Computed values

Ca$_{2}$TiZrO$_{6}$ (space group P4/mmm, no. 123), at 4.5 GPa / DFT-PBEsol (remark: doubtful) / hole conductivity effective mass (directional harmonic mean): 1.394 mₑ
WMo$_{3}$Se$_{4}$Te$_{4}$ (space group Imm2, no. 44), +2.25% biaxial strain in the (010) plane, other dimensions held / DFT-PBE / hole conductivity effective mass (directional harmonic mean): 1.096 mₑ
HZO (space group P2$_{1}$, no. 4), -1.6% biaxial strain in the (100) plane / DFT-PBE (remark: doubtful) / hole conductivity effective mass (directional harmonic mean): 2.422 mₑ
Zn$_{2}$SSe (space group Cm, no. 8) / DFT (LDA) / hole conductivity effective mass (directional harmonic mean): 0.369 mₑ
WMoS$_{4}$, two-dimensional crystal, -0.5% biaxial strain in its plane / GLLB-SC (remark: doubtful) / hole conductivity effective mass (directional harmonic mean): 0.470 mₑ
lithium nitride hydride (space group I4$_{1}$/a, no. 88), -1% biaxial strain in the (100) plane / revPBE+D3(BJ) (remark: doubtful) / hole conductivity effective mass (directional harmonic mean): 2.332 mₑ
cadmium telluride (space group P6$_{3}$mc, no. 186) / DFT-PBE / hole conductivity effective mass (directional harmonic mean): 0.163 mₑ; vs experiment: CdTe (zincblende, F-43m): hole mass = 0.66 m_e
LiCuCo$_{2}$O$_{4}$ (space group C2/m, no. 12) / DFT-PBEsol (remark: doubtful) / hole conductivity effective mass (directional harmonic mean): 3.759 mₑ
WMoS2Se2 (space group Pm), +1% biaxial strain in the (001) plane / PBE+D3(BJ) / hole conductivity effective mass (directional harmonic mean): 0.751 mₑ / E$_{strained}$ − E$_{unstrained}$: 2.932 meV/atom / mean in-plane stress (negative in compression): 2.479 GPa
Mo$_{4}$SSe$_{7}$ (space group P3m1, no. 156) / rev-vdW-DF2 / hole conductivity effective mass (directional harmonic mean): 1.207 mₑ
Ge$_{8}$S$_{3}$Se$_{4}$Te (space group Pm, no. 6), +1.5% shear strain between [001] and [010] / rev-vdW-DF2 / hole conductivity effective mass (directional harmonic mean): 0.461 mₑ / E$_{strained}$ − E$_{unstrained}$: 0.222 meV/atom / shear stress: 0.200 GPa
Sn$_{2}$ZrTiO$_{6}$ (space group Pmm2, no. 25), +3% uniaxial strain along [001] / DFT-PBE (remark: doubtful) / hole conductivity effective mass (directional harmonic mean): 0.577 mₑ
15R-silicon carbide, +2.4% biaxial strain in the (0001) plane / DFT-PBEsol / hole conductivity effective mass (directional harmonic mean): 0.517 mₑ / E$_{strained}$ − E$_{unstrained}$: 20.93 meV/atom / mean in-plane stress (negative in compression): 12.95 GPa; vs experiment: unstrained SiC (6H, P63mc): hole mass = 1 m_e (single overall value)
W2Mo2Se7Te (space group P3m1), -4.5% biaxial strain in the (0001) plane / GLLB-SC / hole conductivity effective mass (directional harmonic mean): 0.666 mₑ
TiZr$_{2}$SiO$_{8}$ (space group Cmm2, no. 35) / DFT-PBE / hole conductivity effective mass (directional harmonic mean): 2.467 mₑ
h-BN (space group P63/mmc), +1% uniaxial strain along [0001] / non-SCC DFTB+LJ (tight binding) (remark: doubtful) / hole conductivity effective mass (directional harmonic mean): 0.939 mₑ
hafnium titanate (space group Pmmm, no. 47), -0.75% uniaxial strain along [010] / DFT (r2SCAN) / hole conductivity effective mass (directional harmonic mean): 2.082 mₑ / E$_{strained}$ − E$_{unstrained}$: 0.942 meV/atom / uniaxial tensile stress (negative in compression): -3.240 GPa
AlBN$_{2}$ (space group Pmm2, no. 25), at 4.5 GPa / DFT (LDA) (remark: doubtful) / hole conductivity effective mass (directional harmonic mean): 1.077 mₑ
Sn$_{6}$SSe$_{5}$ (space group Amm2, no. 38) / rev-vdW-DF2 (remark: doubtful: the gap is so narrow that the bands may be inverted) / hole conductivity effective mass (directional harmonic mean): 0.190 mₑ
MgSnZn$_{2}$O$_{4}$ (space group P$\bar{4}$2m, no. 111), +1.6% uniaxial strain along [001] / mBJ (remark: doubtful) / hole conductivity effective mass (directional harmonic mean): 2.001 mₑ
Hf$_{3}$ZrO$_{8}$ (space group P$\bar{4}$2m, no. 111), -0.5% uniaxial strain along [001] / DFT-PBE (remark: doubtful) / hole conductivity effective mass (directional harmonic mean): 1.826 mₑ
Pb$_{2}$ZrGeO$_{6}$ (space group Amm2, no. 38) / DFT (LDA) / hole conductivity effective mass (directional harmonic mean): 0.530 mₑ
GaAl$_{3}$As$_{3}$Sb (space group Cm, no. 8), +3% shear strain between [001] and [010] / PBE+D3(BJ) / hole conductivity effective mass (directional harmonic mean): 0.190 mₑ
ScGa$_{2}$AlO$_{6}$ (space group R3, no. 146), -2.25% biaxial strain in the (0001) plane / DFT-PBEsol (remark: doubtful) / hole conductivity effective mass (directional harmonic mean): 2.017 mₑ